compound; system; method; remark; quadrupole coupling C_Q of ¹⁷O [MHz]; field-gradient asymmetry η
low-density a-InGaZnO4 (ρ = 5.53 g/cm³); "O atom (bonded to 2 Ga and 1 Zn; 1.92 Å from the defect) at interstitial H (charge +1; as a hydroxyl; nearest metals Ga at 2.4 Å, In at 2.7 Å, Ga at 2.8 Å, Zn at 2.9 Å and Ga at 2.9 Å)"; r²SCAN; "such values missed their lab check; a learned potential made the glass; the sign means little, as η is near 1"; -3.89; 0.94